compound, system, method, remark, dissociation energy (T = 0 K) [eV]
fragmentation pathway [HfHF3]⁺ → HfF3 + [H]⁺ (gas phase), -, ωB97M-V//ωB97X-D3(BJ), not checked against measurements, 5.75
gas-phase dissociation OiPr⁻ → MeCHO + CH3⁻, parent molecule: isopropoxyl radical, ωB97M-V//ωB97X-D3(BJ), not checked against measurements, 1.97
the gas-phase dissociation CF3CF=CHF⁻ → CF3CCHF⁻ + F, "parent molecule: (Z)-1,2,3,3,3-pentafluoropropene", ωB97M-V//ωB97X-D3(BJ), not checked against measurements; the ion is twisted about the double bond; the ion is at best metastable, 2.50
the gas-phase dissociation Hf(OiPr)4⁺ → Hf(OiPr)3 + OiPr⁺ (rearranged), -, ωB97M-V//ωB97X-D3(BJ), not checked against measurements, 2.09